First-principles data

Compound  Space group  Theory  Site moments without the 4f moments of Er (Ce) [μB]
K2CeErSe4  P2/m, no. 10  r2SCAN+rVV10  1.01